Simulation summary

[r2SCAN ΔSCF on r2SCAN+rVV10 geometries] non-crystalline Al2O3 carrying 7.2 OH per nm² of surface, P atom (bonded to 3 O and C) of intact adsorbed BuPO3H2, at a coverage of 0.45/nm² (remark: its lab check passed, but had no case like this; one small patch, and a learned potential made the glass; the surface is metastable, as it has a lower form): P 2p3/2 core-level binding energy (CLBE, from the surface's pre-adsorption vacuum level, aligned to one measured peak) = 139.19 eV
[HSE06 ΔSCF on r2SCAN+rVV10 geometries] bare InP(110), surface P atom (bonded to 3 In, and to Ti of the adsorbate; 0.3 Å below the adsorbate-free surface's top heavy atom) beside the adsorbed product of the step TiCl4 → TiCl3* + Cl*, coverage 0.68 per nm² (remark: its lab check passed, but had no case like this; the product may have lower forms): P 2p3/2 core-level binding energy (CLBE, from the surface's pre-adsorption vacuum level, aligned to one measured peak) = 133.75 eV, ΔBE(P 2p3/2) vs. the substrate peak = 0.41 eV